Simulation summary

With DFT-LDA, we obtain for AlIn2As3 [No. 119] an electron band mass of 0.03 m0. Calculations on Cu2CsBr3 [No. 63] (uniaxial strain ∥ [010]: +0.5%) with GLLB-SC yield an electron band mass of 0.40 m0. With GGA-PBEsol, we obtain for Sn6SiO8 [No. 186] (biaxial ε∥ = -2.4%, (0001) plane) an electron band mass of 0.31 m0. Calculations on Cu3In2AlO6 [C2/m] (at 12 GPa) with GGA-PBE yield an electron band mass of 0.51 m0. Calculations on SrCdF4 [R-3m] with GGA-PBEsol yield an electron band mass of 0.53 m0. Calculations on K6SbPTe8 [No. 38] with r²SCAN yield an electron band mass of 0.52 m0. With mBJ, we obtain for Ge3Si3N8 [Pm] (-3% biaxial strain in the (001) plane, other dimensions held) an electron band mass of 0.42 m0. Calculations on Mg2AsBr [No. 166] with GGA-PBE yield an electron band mass of 0.28 m0.